Calculated properties

MoF6 adsorbed on a full inhibitor layer of ethanol (bound by EtOH → C2H5O* + ½ H2; 5.9 per nm²), less one molecule per cell, on clean (110) surface of molybdenum (1.54 nm² of surface per supercell) was studied in transition-state theory on rev-vdW-DF2//r2SCAN+rVV10 (remark: not checked against measurements; the inhibitors move aside, over an unknown barrier; the reference layer relaxed to a lower form; with estimated vibrations), where its Arrhenius activation energy of molecular desorption (400 °C) equals 2.88 eV, its log10 of the rate constant of molecular desorption in s⁻¹ (250 °C) equals -11.6, its log10 of the rate constant of molecular desorption in s⁻¹ (400 °C) equals -5.4 and its log10 of the rate constant of molecular desorption in s⁻¹ (550 °C) equals -1.4.

Within optB88-vdW//r2SCAN+rVV10, bis(acetylacetonato)dicarbonylruthenium adsorbed on a full inhibitor layer of aniline (bound by aniline → C6H6N* + ½ H2; 5.4 per nm²) on clean (111) surface of copper (1.48 nm² of surface per supercell) (remark: not checked against measurements) is found to have a molecular adsorption energy (negative if bound) of -0.71 eV.

Within transition-state theory on rev-vdW-DF2//r2SCAN+rVV10, the reaction O-H* + GaCl3 → O-GaCl2* + HCl on amorphous Al2O3 with 7.2 OH/nm² (lateral cell area 1.11 nm², under 10 Pa of gas) (remark: this method missed its lab check on sticking probabilities; includes a surface proton's move; one patch of a glass that a learned potential made; other bonds change too; the saddle covers only part of the step; the slab has a lower form) is found to have a log10 of the rate constant of the reaction from the adsorbed state in s⁻¹ (250 °C) of 1.0.

HfCl4 adsorbed on a full inhibitor layer of aniline (bound by aniline → C6H6N* + ½ H2; 2.7 per nm²), less one molecule per cell, on clean (110) surface of tungsten (1.48 nm² of surface per supercell) was studied in optB88-vdW//r2SCAN+rVV10 (remark: not checked against measurements), where its molecular adsorption energy (negative if bound) equals -2.33 eV.

The reaction RuCp2 → Ru(C5H5)* + C5H5* (RuCp2 = bis(cyclopentadienyl)ruthenium) on hydroxyl-covered (-111) face of monoclinic-phase HfO2 with 2.3 singly coordinated and 2.3 bridging OH species per nm² (lateral cell area 1.31 nm², under 10 Pa of gas) was studied in transition-state theory on ωB97M-V//r2SCAN+rVV10 (remark: r2SCAN+rVV10 missed its lab check on sticking probabilities; the adsorbed and transition states count from slightly different forms of the surface; with estimated vibrations), where its log10 of the rate constant of the reaction from the adsorbed state in s⁻¹ (250 °C) equals -7.4.

The reaction Ru(EtCp)(dmpd) → C14H19Ru* + H* (by C-H scission; Ru(EtCp)(dmpd) = (2,4-dimethylpentadienyl)(ethylcyclopentadienyl)ruthenium) on bare TiSi2(001) in the C54 phase (1.57 nm² of surface per supercell) was studied in optB88-vdW//r2SCAN+rVV10 (remark: r2SCAN+rVV10 missed its lab check on barriers; a higher saddle may lie on the way; its electronic state is in doubt; the adsorbed molecule has a nearly broken bond; the slab has a lower form), where its activation barrier (from the adsorbed state) equals 0.79 eV.

Within transition-state theory on optB88-vdW//r2SCAN+rVV10, dicarbonyl(cyclopentadienyl)(ethyl)ruthenium adsorbed on a full inhibitor layer of butanethiol (bound by BuSH → C4H9S* + ½ H2; 5.6 per nm²), less one molecule per cell, on bare TiN(100) (1.78 nm² cell) (remark: not checked against measurements; its electronic state is in doubt; the reference layer relaxed to a lower form; with estimated vibrations) is found to have a log10 of the rate constant of molecular desorption in s⁻¹ (150 °C) of 11.6 and a log10 of the rate constant of molecular desorption in s⁻¹ (250 °C) of 12.8.

Within transition-state theory on optB88-vdW//r2SCAN+rVV10, the reaction [C4H9O3P]H* + Ru(EtCp)2 → [C4H9O3P]Ru(EtCp)* + EtCpH (Ru(EtCp)2 = bis(ethylcyclopentadienyl)ruthenium) at a full inhibitor layer of butylphosphonic acid (bound by BuPO3H2 + OH* → PC4H10O3* + H2O; 3.4 per nm²) on amorphous MoO3 with an OH density of 4.1 nm⁻², as a model of native Mo oxide (lateral cell area 1.46 nm², under 10 Pa of gas) (remark: not checked against measurements; its electronic state is in doubt; may be too low, as electrons probably enter the slab's coarsely sampled conduction band; one patch of a glass that a learned potential made; with estimated vibrations) is found to have a Arrhenius activation energy of the reaction from the adsorbed state (250 °C) of 2.19 eV, a log10 of the rate constant of the reaction from the adsorbed state in s⁻¹ (250 °C) of -7.3 and a log10 of the forward rate per site in s⁻¹, ignoring the reverse reaction (250 °C) of -13.3.

The reaction C8H18O3P* + H2O → OctPO3H2 + OH* at a full inhibitor layer of octylphosphonic acid (bound by OctPO3H2 → PC8H18O3* + ½ H2; 5.7 per nm²) on clean (0001) surface of ruthenium (1.57 nm² of surface per supercell) was studied in r2SCAN+rVV10 (remark: this method missed its lab check on layers' densities and losses; other bonds change too; the gaseous product is hardly bound there), where its reaction energy (from the separated reactants to the adsorbed products) equals 2.67 eV.

Within transition-state theory on rev-vdW-DF2//r2SCAN+rVV10, the reaction MoO2Cl2 → MoO2Cl* + Cl* at a full inhibitor layer of aniline (bound by aniline → C6H6N* + ½ H2; 3.9 per nm²) on clean c-TaN(100), distorted (lateral cell area 1.54 nm², under 10 Pa of gas) (remark: not checked against measurements; a surface atom is drawn up, over an unknown barrier; from a constrained structure, not a true saddle; its electronic state is in doubt; the adsorbed precursor is ionized, so this holds only at about one per cell; the ideal slab's distortion is peculiar to this cell; the top may be a constrained point on the way into the layer; with estimated vibrations) is found to have a log10 of the rate constant of the reaction from the adsorbed state in s⁻¹ (400 °C) of 5.6.

Within HSE06-D3(BJ)//r2SCAN+rVV10, the reaction N-[C6H12BO2]* + Hf(NMe2)4 → N-Hf(NMe2)3* + [C6H12BO2]NMe2 (Hf(NMe2)4 = tetrakis(dimethylamido)hafnium) at a full inhibitor layer of pinacolborane (bound by HBpin + H* → BC6H12O2* + H2; 1.7 per nm²) on amorphous Si3N4 with 4.3 NH2 and 4.3 NH per 100 Å² of surface (1.16 nm² of surface per supercell) (remark: not checked against measurements; its edge-sharing tetrahedra may be unusually reactive; one patch of a glass that a learned potential made; the slab has a lower form) is found to have a transition-state energy (relative to the separated reactants) of 1.36 eV, an activation barrier (from the adsorbed state) of 2.25 eV, a reaction energy (from the separated reactants to the adsorbed products) of 0.65 eV and a reaction energy (from the separated reactants to the separated products) of -0.45 eV.

Within rev-vdW-DF2//r2SCAN+rVV10, the reaction Ge-H* + Ru(tmm)(CO)3 → Ge-Ru(CO)3(tmm·H)* (Ru(tmm)(CO)3 = tricarbonyl(trimethylenemethane)ruthenium) on H-terminated Ge(100)-(2×1), one H per surface dimer atom (1.28 nm² of surface per supercell) (remark: r2SCAN+rVV10 missed its lab check on barriers) is found to have an activation barrier (from the adsorbed state) of 1.28 eV and a transition-state energy (relative to the separated reactants) of 0.93 eV.

The reaction O-H* + Ru(EtCp)2 → O-Ru(EtCp)* + EtCpH (Ru(EtCp)2 = bis(ethylcyclopentadienyl)ruthenium) at a full inhibitor layer of phenol (bound by phenol + OH* → C6H5O* + H2O; 4.1 per nm²), less one molecule per cell, on amorphous SiO2 with 4.1 OH/nm² (1.45 nm² of surface per supercell) was studied in r2SCAN+rVV10 (remark: not checked against measurements; from a constrained structure, not a true saddle; one patch of a glass that a learned potential made; the slab has a lower form), where its transition-state energy (relative to the separated reactants) equals 5.19 eV and its activation barrier (from the adsorbed state) equals 6.10 eV.

The reaction HfCpCl3 → Hf(C5H5)Cl2* + Cl* (HfCpCl3 = trichloro(cyclopentadienyl)hafnium) on clean (0001) surface of cobalt (lateral cell area 0.84 nm², under 10 Pa of gas) was studied in transition-state theory on optB88-vdW//r2SCAN+rVV10 (remark: r2SCAN+rVV10 missed its lab check on sticking probabilities; the product can fall back, so it assumes a further step that takes 1 s), where its log10 of the net rate per site in s⁻¹, ignoring competing reactions (150 °C) equals 3.1, its log10 of the net rate per site in s⁻¹, ignoring competing reactions (250 °C) equals 2.5, its log10 of the net rate per site in s⁻¹, ignoring competing reactions (350 °C) equals 1.0 and its log10 of the net rate per site in s⁻¹, ignoring competing reactions (450 °C) equals -1.0.

Within transition-state theory on r2SCAN+rVV10, H2 adsorbed on a full inhibitor layer of acetylacetone (enol) (bound by Hacac → C5H7O2* + ½ H2; 2.4 per nm²) on clean (111) surface of platinum (1.67 nm² of surface per supercell) (remark: this method missed its lab check on layers' densities and losses) is found to have a log10 of the prefactor of molecular desorption in s⁻¹ (250 °C) of 12.0, a log10 of the rate constant of molecular desorption in s⁻¹ (150 °C) of 12.3, a log10 of the rate constant of molecular desorption in s⁻¹ (250 °C) of 12.3, a log10 of the rate constant of molecular desorption in s⁻¹ (350 °C) of 12.2 and a log10 of the rate constant of molecular desorption in s⁻¹ (450 °C) of 12.2.

The reaction Si-H* + MoCl5 → Si-Cl* + MoHCl4 on Si(100)-2×1 fully covered by H–Si–Si–NH2 dimers with the same orientation along the row (lateral cell area 1.18 nm², under 10 Pa of gas) was studied in transition-state theory on r2SCAN+rVV10 (remark: this method missed its lab check on sticking probabilities; includes a rearrangement of the surface; the adsorbed molecule has a nearly broken bond; with estimated vibrations), where its log10 of the net rate per site in s⁻¹, ignoring competing reactions (150 °C) equals -6.5, its log10 of the net rate per site in s⁻¹, ignoring competing reactions (250 °C) equals -3.0, its log10 of the net rate per site in s⁻¹, ignoring competing reactions (350 °C) equals -0.7 and its log10 of the net rate per site in s⁻¹, ignoring competing reactions (450 °C) equals 1.0.

Within transition-state theory on optB88-vdW//r2SCAN+rVV10, the reaction Mo(NtBu)2(NMe2)* + H2 → MoH(NtBu)(NHtBu)(NMe2)* on amorphous WO3 with 4.1 OH per nm² (a model of tungsten's native oxide), carrying the product of O-H* + Mo(NtBu)2(NMe2)2 → O-Mo(NtBu)2(NMe2)* + HNMe2 (lateral cell area 1.46 nm², under 10 Pa of gas) (remark: not checked against measurements; one patch of a glass that a learned potential made; the precursor's own reaction is doubtful; with estimated vibrations) is found to have a log10 of the rate constant of the reaction from the adsorbed state in s⁻¹ (250 °C) of -5.2.

The reaction O-H* + Hf(NMe2)4 → O-Hf(NMe2)3* + HNMe2 (Hf(NMe2)4 = tetrakis(dimethylamido)hafnium) at a full inhibitor layer of pyridine (bound by pyridine → pyridine*; 1.9 per nm²) on disordered RuO2 layer on Ru(0001), with 3.8 OH per nm² (a model of ruthenium's native oxide) (1.57 nm² of surface per supercell) was studied in rev-vdW-DF2//r2SCAN+rVV10 (remark: not checked against measurements; its electronic state is in doubt; one patch of a glass that a learned potential made; the reference layer relaxed to a lower form), where its transition-state energy (relative to the separated reactants) equals -1.19 eV, its shift of the transition-state energy by the inhibitor (inhibited less uninhibited surface, each at its best site) equals 1.60 eV, its reaction energy (from the separated reactants to the adsorbed products) equals -1.89 eV and its reaction energy (from the separated reactants to the separated products) equals -2.20 eV.

Within r2SCAN+rVV10, tricarbonyl(2,3-dimethylbutadiene)ruthenium adsorbed on (0001)-oriented wurtzite ZnO with a hydroxyl-terminated surface carrying 5.6 bridged OH groups/nm² (1.08 nm² of surface per supercell) (remark: a lower, reacted state exists; the polar slab has an unscreened field) is found to have a change in the cell's dipole moment on adsorption (positive if its positive end points outward) of -0.23 e Å, a zero-point correction to the adsorption energy of 0.01 eV and a harmonic entropy of adsorption (250 °C, 1 bar) of -191 J/(mol K).